{"formula": "ZnTe", "sg": "P6422", "case": "-0.8% uniaxial strain along [1-100]", "xc": "r²SCAN", "⟨ε⊥⟩ [%]": 0.200}
{"formula": "cuprite Cu₂O", "case": "[110] axis strained uniaxially by -1.5%", "xc": "mBJ", "calculated smallest direct gap [eV]": 0.792, "expt.": "unstrained Cu2O (cuprite, Pn-3m): band gap 2.17 eV"}
{"formula": "LaTaAs₂", "sg": "R3̄m", "xc": "MACE-MPA-0 (machine-learned potential)", "mean atomic volume [A^3/atom]": 23}
{"formula": "Mg₄CuGa", "sg": "I422", "case": "(100) plane strained biaxially by +1.5%", "xc": "r²SCAN", "lowest q = 0 optical phonon frequency ν_opt (minus sign if imaginary) [cm^-1]": 112.7}
{"formula": "Zr₂CrMn₂Fe", "sg": "C2/m", "xc": "LDA", "remark": "doubtful", "magnetization M [Bohr magnetons per atom]": 0.5}
{"formula": "Rh₃P₃I₅Cl", "sg": "P31m", "xc": "rVV10", "mean atomic volume [A^3/atom]": 26}
{"formula": "Ca₂PbSnO₆", "sg": "P2₁/c", "xc": "MACE-MPA-0 (machine-learned potential)", "mean atomic volume [A^3/atom]": 14}
{"formula": "SrPb5Te6", "sg": "C2/m", "case": "+1.5% biaxial strain in the (010) plane", "xc": "HSE06", "calculated band gap Eg [eV]": 1.6}